{"compound": "alpha-VSr2O4", "space_group": "No. 139", "method": "LAK", "average DOS within approximately ±0.2 eV of the Fermi level [states/eV per atom]": 0.275, "spin polarization P close to the Fermi level [%]": 99.57, "largest single-site spin moment (m_max) [μ_B]": 1.007}